When TaVP2 in No. 5 (biaxially strained by -1% in the (001) plane) is calculated with r2SCAN meta-GGA, the longest Ta–neighbour distance in the first coordination sphere is 2.559 Å and the strain along the (001) plane normal is 0.440 %.